First-principles data

- SrInF5 (No. 15), hole carriers: HSE06+SOC 600 K Seebeck coefficient when doped to 1e+18 carriers per cubic centimeter 780 uV/K, 600 K Seebeck coefficient when doped to 1e+19 carriers per cubic centimeter 582 uV/K, 600 K Seebeck coefficient when doped to 1e+20 carriers per cubic centimeter 384 uV/K, 600 K Seebeck coefficient when doped to 1e+21 carriers per cubic centimeter 186 uV/K
- Na3NpO4(OH)2 (No. 43), n-type conduction: r2SCAN+SOC (remark: The undoped crystal's own electrons and holes change the coefficient by 10 μV/K or more up to 10¹⁸ per cm³ at 600 K and up to 10²⁰ at 900 K, and the second set's often at heavier doping and lower temperature too. Those values, of which some even have their sign reversed, hang on the gap, and on giving electrons and holes the same relaxation time. r2SCAN usually makes a gap too narrow. HSE06 gives these bands a gap of 3.14 eV; The electrons are so heavy that they may hop rather than move in bands, which the calculation assumes) 600 K Seebeck coefficient when doped to 1e+18 carriers per cubic centimeter -802 uV/K
- Bi4SnTe7 (No. 164), hole carriers: HSE06+SOC 600 K Seebeck coefficient when doped to 1e+18 carriers per cubic centimeter 20 uV/K, 600 K Seebeck coefficient when doped to 1e+19 carriers per cubic centimeter 59 uV/K
- ordered Ba1.5Sr0.5Ge (No. 72), n-type conduction: r2SCAN+SOC (remark: The undoped crystal's own electrons and holes change the coefficient by 10 μV/K or more up to 10¹⁸ per cm³ at 300 K, up to 10¹⁹ at 600 K and up to 10²⁰ at 900 K, and the second set's often at heavier doping and lower temperature too. Those values hang on the gap, and on giving electrons and holes the same relaxation time. r2SCAN usually makes a gap too narrow. HSE06 gives these bands a gap of 0.24 eV) 600 K Seebeck coefficient when doped to 1e+21 carriers per cubic centimeter -79 uV/K
- SrCu2O4 (No. 88), hole carriers: HSE06+SOC (remark: The holes are so heavy that they may hop rather than move in bands, which the calculation assumes) 600 K Seebeck coefficient when doped to 1e+18 carriers per cubic centimeter 892 uV/K, 600 K Seebeck coefficient when doped to 1e+19 carriers per cubic centimeter 693 uV/K, 600 K Seebeck coefficient when doped to 1e+20 carriers per cubic centimeter 495 uV/K, 600 K Seebeck coefficient when doped to 1e+21 carriers per cubic centimeter 295 uV/K
- Ru4Al3B2 (P4/mmm), electrons: HSE06+SOC 600 K Seebeck coefficient when doped to 1e+18 carriers per cubic centimeter 1 uV/K, 600 K Seebeck coefficient when doped to 1e+19 carriers per cubic centimeter 1 uV/K, 600 K Seebeck coefficient when doped to 1e+21 carriers per cubic centimeter 1 uV/K
- RuTe2 (Pa-3), holes: HSE06+SOC 600 K Seebeck coefficient when doped to 1e+18 carriers per cubic centimeter 702 uV/K, 600 K Seebeck coefficient when doped to 1e+19 carriers per cubic centimeter 554 uV/K, 600 K Seebeck coefficient when doped to 1e+20 carriers per cubic centimeter 358 uV/K, 600 K Seebeck coefficient when doped to 1e+21 carriers per cubic centimeter 172 uV/K
- alpha-YDS, n-type conduction: HSE06+SOC 600 K Seebeck coefficient when doped to 1e+21 carriers per cubic centimeter -26 uV/K